Computed values

According to OFR2, Ga2Sb2Se3Te3 in Imm2 has a density of states N(E) averaged over approximately EF ± 0.2 eV of 0.442 states/eV per atom. According to HSE, La₆Sn₃Se₂ in No. 139 (remark: doubtful: it includes the strain energy of another functional's geometry) has a formation enthalpy of -1.06 eV per atom. At the WC level, YFe₂Sn₂ in No. 139 (on the lattice of YPd2Sn2) shows a density of states N(E) averaged over approximately EF ± 0.2 eV of 1.160 states/eV per atom, a spin polarization near EF of -67.43 % and a maximum spin magnetic moment on a single atom of 2.558 μB. At the r²SCAN level, Sn₄Si₃Ge in No. 156 (-1.5% biaxial strain in the (0001) plane) shows an average volume per atom of 26.8 Å³ per atom.